DFT results

| Crystal | Case | Method | Remark | Fermi level below the valence band edge (undoped host with as many holes in rigid bands) [eV] | Density of states at the Fermi level (undoped host with as many holes in rigid bands) [per eV per cm³] |
|---|---|---|---|---|---|
| Si$_{3}$Ge (P-4m2) doped with boron to 2.5×10²⁰ cm⁻³ (0.694% of the silicon sites) | ordered alloy, periodic array of neutral dopants, site beside 4 Si, at the undoped r2SCAN lattice, site symmetry -42m, no spin-orbit coupling | TASK on r²SCAN geometries | not checked against measurements; another form is close in energy, and other methods may prefer it | 0.164 | 2.6e+21 |